Calculated properties

* bare anatase TiO2(001), etch step *TiBr3 + HBr(g) → *TiBr3-Br + H (on 1 O), where Br is shared with Ti (HBr splitting its H-Br bond; once the site has reacted with 3 HBr), 1.28 nm² cell: RPBE//r2SCAN+rVV10 (remark: not checked against measurements; the surface is metastable, as it has a lower form) E_ads before reaction (negative = bound) -0.08 eV
* monoclinic zirconium oxide (P2_1/c), O vacancy defect next to Sr replacing Zr, charge -1, spin 1/2, on the O site with 3 Zr at a mean 2.09 Å, about C1 symmetry, nucleus: O with 4 Zr at 2.10 to 2.28 Å, 5.54 Å from the atom with the most spin: PBEsol on HSE06 geometries a_iso(¹⁷O) -7.27 MHz, ¹⁷O anisotropic hfi parameter (A∥ − a)/2 -1.54 MHz, electric quadrupole interaction constant eQV_zz/h of O-17 -0.73 MHz, N↑ − N↓ in the atom's Voronoi cell 0.011 electrons
* non-crystalline In-Zn oxide of metal composition In:Zn = 1:2, Zn atom (bonded to 4 O; 2.85 Å from the defect) at an O vacancy holding one H (charge +1; as H on metal; the missing O was bonded to 1 In and 3 Zn; nearest metals Zn at 1.7 Å, In at 1.9 Å, Zn at 2.2 Å, Zn at 2.7 Å and In at 3.3 Å): r2SCAN meta-GGA (remark: not checked against measurements; a learned potential made the glass; without the cell's charged background, about 0.2 eV higher per unit of positive charge; with the core hole its sign may differ) initial-state chemical shift of the Zn 1s binding energy from its mean in the defect-free film 0.19 eV, Zn 1s binding energy shift in the initial-state approximation, relative to the same atom without the defect 0.04 eV
* yttrium and vanadium co-doped ZrO2, antipolar orthorhombic phase (Pbca), at 6.25% and 6.25% of cation sites, respectively, unstressed, disorder represented by a single Zr28Y2V2O64 quasirandom cell: r2SCAN+rVV10 effective coordination number of Y 6.8, mean bond distance of Y to its bonded neighbours 2.264 angstrom, effective coordination number of Zr 6.7, mean bond distance of Zr to its bonded neighbours 2.145 angstrom, effective coordination number of V 5.7, mean bond distance of V to its bonded neighbours 1.939 angstrom
* rutile SnO2 (P42/mnm), In on Sn's site next to In on Sn's site, charge -1, spin 1/2, about Cs symmetry, nucleus: O with 1 Sn at 2.12 Å and 2 In at 2.21 to 2.25 Å, with the most spin: PBEsol on HSE06 geometries a_iso(¹⁷O) -17.4 MHz, ¹⁷O anisotropic hfi parameter (A∥ − a)/2 -68.1 MHz, electric quadrupole interaction constant eQV_zz/h of O-17 -3.99 MHz, N↑ − N↓ in the atom's Voronoi cell 0.480 electrons
* pristine Ni(111), N atom (in NH2; bonded to 2 H, and to 2 Ni of the surface; one of 2 alike) of the adsorbed product of the step N2H4 → NH2* + NH2* (N2H4 dissociates at its N-N bond), coverage 1.20 × 10¹⁴ cm⁻²: RPBE ΔSCF on r2SCAN+rVV10 geometries (remark: not checked against measurements; the product may have lower forms) vacuum-referenced N 1s binding-energy shift (work function of the adsorbate-free surface added) vs. gas-phase N2H4 (N bonded to 2 H and N) -3.14 eV
* amorphous Al2O3 film on amorphous SiO2, Al atom (bonded to 4 O at 1.75 to 1.94 Å and 1 Al at 2.67 Å; 2.7 Å from the defect's centre; 5.3 Å into the amorphous Al2O3 from the interface) at an O vacancy (charge -2; 5.2 Å into the amorphous Al2O3 from the interface) in a stack: PBEsol ΔSCF on HSE06 geometries (remark: atoms' shifts narrowly missed their lab check; one small model of the interface; the frozen core made Al's shifts 12% off in test molecules) Al 2p XPS peak shift toward higher binding energy from the average position inside the amorphous Al2O3 before the defect is introduced -1.48 eV, initial-state contribution to the Al 2p core-level shift relative to the mean line position inside defect-free amorphous Al2O3 -0.82 eV, core-hole relaxation contribution to the Al 2p chemical shift vs. the defect-free a-Al2O3 interior average -0.66 eV
* interstitial C near the interface of nitrided SiO2 on the polar faces of 4H-SiC, 5.4 Å into the 4H-SiC from interface 2, the C face, (000-1), of 4H-SiC against nitrided SiO2, bonded to 1 C + 2 Si at charge +2, bonded to 4 Si at charge -2: HSE06 hybrid DFT (remark: one site in one model; the defect moves or rebonds away from this site; its depth differs with its charge) spin-only total magnetic moment of the supercell, charge state -2 0.00 μB, shortest bond length of the C atom, to Si, charge state -2 1.793 angstrom, Q(C) from IAO analysis, charge state -2 -1.08 e